{"compound": "interstitial-type H defect near the boundary of non-crystalline HfO2 on non-crystalline InGaZnO4", "system": "1.7 Å from interface 1 in a-HfO2, bonded to 1 O for q = +1 and to 1 O for q = -1", "method": "hybrid DFT (HSE06)", "remark": "one site in one model; the H stays a proton, with its electrons on the stack's own atoms", "spin-only total magnetic moment of the supercell, charge state -1 [μ_B]": 0.00, "shortest bond length of the H atom, to O, charge state -1 [Å]": 0.979, "IAO partial charge on H (charge state -1) [e]": 0.38}
{"compound": "the gas-phase dissociative ionization e⁻ + AlCl2(NHMe) → AlCl2 + NHMe⁺ (rearranged) + 2 e⁻", "method": "r2SCAN-D4//ωB97X-D3(BJ)", "remark": "not checked against measurements", "thermochemical threshold E_th(0 K) [eV]": 10.16}
{"compound": "monoclinic (P21/c) ZrO2 supercell with 6.25 Sr atoms per 100 cation sites and 3.12 compensating vacancies per 100 O sites, with the dopants filling consecutive cation planes stacked along [001] of the polar phase", "system": "fully relaxed Zr30Sr2O62 supercell", "method": "DFT-LDA", "remark": "not checked against measurements", "average high-frequency dielectric constant ε_∞": 5.15}
{"compound": "silanol-terminated SiO2(101) in the α-cristobalite structure, α_OH = 4.9 OH/nm² (single silanols only)", "system": "reaction O-BCl2* + NH3 → O-BCl(NH2)* + HCl (co-reactant's ligand exchange; following O-H* + BCl3 → O-BCl2* + HCl; the grafted B is bonded to one O of the surface), surface cell area 1.63 nm²", "method": "r2SCAN+rVV10", "TS distance between the H and Cl atoms that become bonded [Å]": 1.97, "TS distance between the B and N atoms that become bonded [Å]": 1.54, "TS bond length of the N–H bond that is cleaved [Å]": 1.07, "TS bond length of the B–Cl bond that is cleaved [Å]": 2.88, "lower bound on the imaginary frequency of the transition state [1/cm]": 100}
{"compound": "zinc-blende BP", "space_group": "F-43m", "system": "Si on B's site, charge +1", "method": "DFT (r2SCAN)", "Si displacement from the ideal lattice site [Å]": 0.00}
{"compound": "clean tungsten (110) surface", "system": "tetrakis(dimethylamido)hafnium adsorbed on a full inhibitor layer of C6H6 (bound by C6H6 → C6H5* + ½ H2; 2.7 per nm²), less one molecule per cell,, surface cell area 1.48 nm², p = 10 Pa", "method": "transition-state theory on rev-vdW-DF2//r2SCAN+rVV10", "remark": "not checked against measurements; with estimated vibrations", "log10 θ_eq of the intact molecule at 250 °C, neglecting reactions": -10.2}
{"compound": "a free-standing (001) film of 6 cation layers cut from polar orthorhombic (Pca21) ZrO2", "system": "polar axis c, with 2 × (O replaced by 2 F) on each face per 27 Å² cell, faces named by its polarization as cut", "method": "LDA on r2SCAN+rVV10 geometries", "remark": "not checked against measurements; the film left that phase as it relaxed, and what it became depends on the search", "surface excess energy per unit area, averaged over the top and bottom surfaces and referenced to the crystal and free HF and H2O at 0 K [J/m²]": -1.577, "E_rel w.r.t. bulk monoclinic P21/c, HF(g) and H2O(g) at 0 K [meV per cation]": -397.8, "vacuum level difference between the polar faces (positive minus negative) [eV]": 0.00}
{"compound": "amorphous In-Zn oxide (In:Zn = 5:1)", "system": "O atom (bonded to 3 In and 1 Zn; 3.83 Å from the defect) at interstitial H (charge +1; as a hydroxyl; nearest metals In at 2.6 Å, In at 2.7 Å, In at 2.9 Å, In at 3.0 Å and In at 3.2 Å)", "method": "DFT (r2SCAN)", "remark": "such values missed their lab check; a learned potential made the glass", "¹⁷O quadrupolar coupling constant C_Q [MHz]": 2.24, "η (EFG)": 0.84}